DFT results

Ba3Sc2O6 in I4/mmm; GGA-PBEsol; single-crystal elastic constant C13: 63.16 GPa; single-crystal elastic constant C33: 165.0 GPa; single-crystal elastic constant C44: 42.67 GPa; Hill-averaged Poisson ratio: 0.299; isotropic aggregate VP: 5.500 km s⁻¹; polycrystalline transverse sound velocity: 2.946 km s⁻¹